Simulation summary

O vacancy in amorphous In–Ga–Zn–O with a cation ratio In:Ga:Zn of 3:1:2 (electron chemical potential at the CBM, ½O₂ as the reservoir) was studied in HISS (remark: a learned potential made the glass; not checked against measurements), where its spread (σ) between samples of the formation energy at the lowest-energy site, charge state +2 equals 0.34 eV and its spread (σ) between samples of the formation energy at the lowest-energy site, charge state 0 equals 0.32 eV.
Within r²SCAN, an O atom (bonded to 2 In and 1 Ga; 3.66 Å from the defect) at an O vacancy holding two H (charge +2; as one H on metal and a hydroxyl; the missing O was bonded to 2 Ga and 1 Zn; nearest metals Ga at 1.9 Å, Ga at 1.9 Å, Zn at 2.6 Å, In at 3.6 Å and Ga at 3.8 Å) in low-density amorphous InGaZnO₄ (5.24 g/cm³) (remark: not checked against measurements; a learned potential made the glass; without the cell's charged background, about 0.2 eV higher per unit of positive charge; with the core hole its sign may differ) is found to have an initial-state O 1s core-level binding energy shift relative to the O average in the defect-free film of -0.10 eV and an initial-state O 1s core-level shift (CLS) from the same atom's binding energy in the pristine structure of -0.08 eV.
the S–Nb pair (neutral atoms, isolated) (lowest-lying state found, measured from the free-atom dissociation limit) was studied in scalar-relativistic MP2 (remark: not checked against measurements), where its potential energy of interaction with the atoms 0.2 Å apart equals 11828.2 eV, its potential energy of interaction with the atoms 0.3 Å apart equals 4741.1 eV, its potential energy of interaction with the atoms 0.35 Å apart equals 3296.2 eV, its potential energy of interaction with the atoms 0.4 Å apart equals 2367.2 eV, its potential energy of interaction with the atoms 0.45 Å apart equals 1688.4 eV and its potential energy of interaction with the atoms 0.5 Å apart equals 1227.9 eV.
Within r2SCAN+rVV10, monoclinic HfO₂ of space group P21/c doped with Al (6.25% of cation sites) and Ce (3.12% of cation sites), compensated by vacancies on 1.56% of O sites (zero stress, one Hf₂₉Al₂CeO₆₃ special quasirandom structure (SQS)) is found to have a density (ρ) of 9.713 g cm⁻³ and an ω_eff of the polar phonons of 335 cm⁻¹.
Within r2SCAN ΔSCF on r2SCAN+rVV10 geometries, an O atom (in HO2; bonded to H and O, and to Hf of the surface) of reacted H2O2 (split into HO2 (on Hf) and H (on O)) on pristine monoclinic HfO₂(1̄11) (0.76 nm⁻² coverage) (remark: its lab check passed, but had no case like this; other products may be lower) is found to have an O 1s XPS shift due to initial-state effects, measured from the substrate's own peak of 2.50 eV.
Ta₂N (P3̄m1, #164) (r2SCAN lattice parameters and atomic positions) was studied in LAK, where its specific Sharvin conductance, (0001) plane equals 0.932 ×10¹⁵ S/m², its specific Sharvin conductance, (101̄0) plane equals 0.705 ×10¹⁵ S/m², its specific Sharvin conductance, (112̄0) plane equals 0.707 ×10¹⁵ S/m² and its specific Sharvin conductance, (101̄1) plane equals 0.761 ×10¹⁵ S/m².
Within HSE06, a-SiO₂/a-InGaZnO₄ interface with a nearby oxygen vacancy (mixed Ga/In/Si coordination (1/1/1), 0.8 Å inside a-InGaZnO₄ from interface 1) (remark: one site in one model) is found to have a net magnetic moment (spin only) in charge state +2 of 0.00 μ_B and a smallest Si-Ga spacing across the vacancy for defect charge +2 of 4.73 Å.
Within r²SCAN, an O atom (of a hydroxyl; neighbours In at 2.08 Å (which has 4 O), In at 2.15 Å (6 O); H at 0.985 Å; 0.98 Å from the defect) at interstitial H (charge +1; as a hydroxyl; nearest metals Ga at 2.4 Å, In at 2.4 Å, In at 2.7 Å, Zn at 2.8 Å and Zn at 3.0 Å) in amorphous In-Ga-Zn oxide (In:Ga:Zn = 2:1:2) (remark: not checked against measurements; a learned potential made the glass; without the cell's charged background, about 0.2 eV higher per unit of positive charge; with the core hole its sign may differ) is found to have an initial-state O 1s core-level binding energy shift relative to the O average in the defect-free film of 0.40 eV and an initial-state O 1s core-level shift (CLS) from the same atom's binding energy in the pristine structure of 1.29 eV.